orthorhombic SZO (space group Pnma), Bi at the Sr position (Bi(Sr)), 1-in-8 replacement; r²SCAN+D3(BJ)-ATM (remark: doubtful: the result may have an error that comes from the set-up or the analysis); highest spin magnetic moment among all atomic sites 0.185 μ_B
CaRuFeSi2 (space group I-4m2), neutral Si-site vacancy (V(Si)), 25-atom cell, μi = μi(pure element); PET-OMat-S (machine-learned potential); E_f 3.19 eV
Zr5Te4 (space group I4/m), Cl at the Te position (Cl(Te)), 1-in-12 replacement; DFT (r2SCAN); lattice constant a 10.84 angstrom; c 3.837 angstrom; mean distance between the dopant and its 6 nearest neighbours 2.826 angstrom; relative variation of the volume per atom -1.598 %
NbPt (space group P4/mmm), neutral O interstitial (O(i)), 32-atom supercell, Nb-rich conditions; MACE-MPA-0 (machine-learned potential); E_f -1.44 eV
La2Ir3PdAl4 (space group P-4m2), neutral Al on the Pd site (Al(Pd)), supercell of 40 atoms; hybrid DFT (HSE06); average DOS within approximately ±0.4 eV of the Fermi level 0.508 states/eV per atom
YAsSe (space group Pnma), (010) facet, 3.9 Å thick; hybrid DFT (HSE06); E_vac − E_CBM 4.73 eV
LaPd4Se2 (space group P42/mnm); SCAN; average DOS within approximately ±0.4 eV of the Fermi level 0.467 states/eV per atom
Ag6SiSO8 (space group I41/amd), Na at the Ag position (Na(Ag)) (5-fold site), 1-in-12 replacement; hybrid DFT (HSE06); ΔE_sub -2.68 eV
Ni2In3 (space group P-3m1), Ru at the In position (Ru(In)) (11-fold site), 1-in-18 replacement; r²SCAN+rVV10; average DOS within approximately ±0.4 eV of the Fermi level 0.463 states/eV per atom
2H-barium nickelate (space group P63/mmc), Be at the O position (Be(O)), 1-in-18 replacement; DFT-PBEsol; total magnetic moment per cell 2 μ_B; highest spin magnetic moment among all atomic sites 0.370 μ_B
SnGe2Si2C (space group Cm); MS2 (remark: doubtful: it includes the strain energy of another functional's geometry); energy relative to the composition-weighted average of Ge3Si2C and Sn3Si2C in their Cm forms 38.90 meV atom⁻¹
In3GaSe2S2 (space group P3m1), neutral In-site vacancy (V(In)) (site 2 of 6), 48-atom cell, μi = μi(pure element); r²SCAN+D3(BJ); E_f 2.57 eV
PtPd6Ag2 (space group C2/m); DFT (r2SCAN); volume 15.5 Å³/atom
HgGaTeI (space group P3m1), nanosheet, 3 monolayers; mBEEF; calculated minimum direct band gap 0.558 eV
LaRhSn3 (space group I4mm), (100) surface, 4.7 Å film; HISS+SOC; workfunction 4.39 eV
Nb2VWC3 (space group R3m), neutral Nb-site vacancy (v(Nb)) (3-fold site), supercell of 28 atoms; DFT (r2SCAN); average displacement of first-nearest-neighbor atoms away from the defect site -0.059 angstrom; largest displacement of a host atom 0.102 angstrom